DFT results

TASK run on polar-face SiO2/4H-SiC structure with one Si atom near the interface replaced by Hf, 2.5 Å into the amorphous SiO2 from interface 2, the C face, (000-1), of 4H-SiC against SiO2, at a site bonded to 1 C + 3 O (remark: one site in one model; shallow levels aren't counted; includes a wider rearrangement of the stack; its rebonding leaves an atom further out short of a bond) finished: trap charge state in equilibrium with EF at Ev of 4H-SiC = 1 e, q(EF = EC), 4H-SiC = -2 e